Calculated properties

We ran DFT-r2SCAN on KNbO$_{2}$(OH)$_{2}$ (Ama2) and found that its E$_{form}$ is -2.10 eV per atom. We ran DFT-HSE06 on In$_{2}$(TeO$_{3}$)$_{3}$ (Pnma) and found that its calculated smallest direct gap is 4.35 eV. We ran DFT-r2SCAN on Bi$_{2}$CdTe$_{3}$ (P$\bar{3}$m1) and found that its atomic volume is 32.5 Å³ per atom. We ran vdW-DF-cx on AgAuBr$_{2}$Cl$_{2}$ (C2/c) and found that its magnetic moment is 0.00 μ_B/atom. When RbZnAsO$_{4}$ (P2$_{1}$) is calculated with DFT-r2SCAN, the atomic volume is 16.4 Å³ per atom. We ran r2SCAN+rVV10 on Ti2Ni2In (P4/mbm) and found that its width of the hyperbolic energy window is 0.15 eV, its chroma is 2, its CIE L* is 80, its red–green coordinate a* is 1, its CIE 1976 colour parameter b* is 1 and its lowest principal plasma energy is 2.11 eV. We ran DFT-r2SCAN on BaSi$_{2}$B$_{2}$O$_{8}$ (P321) and found that its calculated band gap is 5.97 eV. When Si$_{2}$B$_{2}$O$_{7}$ (P1) is calculated with r2SCAN+rVV10 (remark: without LO-TO splitting), the highest-frequency Γ mode without LO–TO splitting is 1399 1/cm.